Computed values

With HSE, we obtain for interstitial oxygen near the interface between amorphous HfO2 and the underlying amorphous Al2O3 (0.1 Å into amorphous Al2O3 from interface 2, bonded to 1 Al + 2 Hf + 1 O at charge 0 and to 1 Al + 2 Hf at charge -2) (remark: one site in one model) a net spin moment (charge state -2) of 0.00 μB, a length of the O atom's shortest bond, to Al (charge state -2) of 1.895 Å and an intrinsic atomic orbital (IAO) charge of the O atom (charge state -2) of -0.77 e.